crystal  case  functional  quadrupole coupling eQVzz/h of ⁷⁵As [MHz]  field-gradient asymmetry η  net spin on the atom (in its Voronoi cell) [electrons]  net s spin on the atom (in its PAW sphere) [electrons]  net p spin on the atom (in its PAW sphere) [electrons]  net d spin on the atom (in its PAW sphere) [electrons]
cubic GaAs  iron at an interstitial site, charge +1, spin 3/2, about C3v symmetry, nucleus: As with 4 Ga at 2.47 to 2.49 Å and 1 Fe at 2.88 Å, 2.88 Å from the atom with the most spin, mean of 3 alike  HSE06  31.1  0.14  -0.010  0.003  -0.007  0.001